{"compound": "LuMg5Pd3Zn3", "space_group": "Imm2", "method": "HISS", "calculated band-gap energy [eV]": 0.00}
{"compound": "Sr2LuFeO6", "space_group": "Fm-3m", "method": "LAK", "remark": "not the ground state", "calculated band-gap energy [eV]": 0.88}
{"compound": "ScInAl2N4", "space_group": "C2/m", "system": "at 6 gigapascals", "method": "HSE03", "calculated band-gap energy [eV]": 2.97}
{"compound": "Ba2SrPbTe4", "space_group": "P2/m", "method": "vdW-DF-cx", "calculated band-gap energy [eV]": 2.09}
{"compound": "MgAlGaSnAs4", "space_group": "I-4", "system": "at 3 gigapascals", "method": "HSE06", "calculated band-gap energy [eV]": 1.79}
{"compound": "In2NP", "space_group": "P3m1", "system": "under biaxial strain of +0.75% in the (0001) plane", "method": "LAK", "calculated band-gap energy [eV]": 0.00}
{"compound": "Ti4Ag3Hg", "space_group": "I4/mmm", "method": "r2SCAN", "calculated band-gap energy [eV]": 0.00}
{"compound": "WGe2", "space_group": "I4/mmm", "system": "uniaxially strained by +0.75% along [100]", "method": "r2SCAN", "calculated band-gap energy [eV]": 0.00}
{"compound": "AuIn3Sb2Te2", "space_group": "P-4m2", "system": "fixed AgIn3Sb2Te2 cell", "method": "HSE06", "calculated band-gap energy [eV]": 0.00}
{"compound": "Mg5SSeTe3", "space_group": "R3m", "method": "HSE06", "calculated band-gap energy [eV]": 2.52}
{"compound": "Nb4ZnGaC2", "space_group": "P-6m2", "method": "HSEsol", "calculated band-gap energy [eV]": 0.00}
{"compound": "chalcopyrite CuAlSe2", "observed": "band gap = 2.7 eV (chalcopyrite, 298 K)", "method": "ωB97X", "calculated band-gap energy [eV]": 6.79}
{"compound": "BaZr2As2", "space_group": "I4/mmm", "method": "PBEsol", "calculated band-gap energy [eV]": 0.00}
{"compound": "Ba2BeN2", "space_group": "I4/mmm", "method": "r2SCAN", "calculated band-gap energy [eV]": 1.11}
{"compound": "Ti2TaNbGe4As4", "space_group": "I4mm", "method": "HSEsol", "calculated band-gap energy [eV]": 0.00}
{"compound": "monoclinic AlNbO4", "space_group": "C2/m", "method": "HSE06", "calculated band-gap energy [eV]": 5.12}
{"compound": "CaAg3Ga2", "space_group": "Cmmm", "system": "under biaxial strain of +2% in the (001) plane", "method": "HSE06", "calculated band-gap energy [eV]": 0.00}
{"compound": "Co3PdGeSi3", "space_group": "R3", "method": "HSE06", "calculated band-gap energy [eV]": 0.00}
{"compound": "ordered Sn0.75Ge0.25O2", "space_group": "P-4m2", "system": "under biaxial strain of +2% in the (110) plane", "method": "DD-PBE0", "calculated band-gap energy [eV]": 3.40}
{"compound": "CdSeO4", "space_group": "Pmn21", "system": "fixed MgSeO4 cell", "method": "r2SCAN", "calculated band-gap energy [eV]": 3.07}
{"compound": "CoNi5", "space_group": "P4/mmm", "system": "uniaxially strained by +0.8% along [110]", "method": "r²SCAN+rVV10", "calculated band-gap energy [eV]": 0.00}
{"compound": "La2Pd2Ge", "space_group": "Immm", "method": "HSE06", "calculated band-gap energy [eV]": 0.00}
{"compound": "WC-type ZrSe", "method": "BEEF-vdW", "calculated band-gap energy [eV]": 0.00}
{"compound": "ZnSe", "space_group": "R3m", "system": "on the lattice of ZnS", "observed": "unstrained ZnSe (F-43m): band gap = 2.58 eV (298 K)", "method": "HSE06", "calculated band-gap energy [eV]": 3.20}